Calculated properties

AgNi2AlO4 (I-42m), +1.2% biaxial strain in the (110) plane; r²SCAN; highest spin magnetic moment among all atomic sites 1.630 μ_B; E(ε) − E(0) -44.92 meV per atom; average in-plane stress (σxx + σyy)/2 (tensile > 0) -3.452 GPa
KLi2Bi (Pmmn); RS-DDH; theoretical band gap 0.93 eV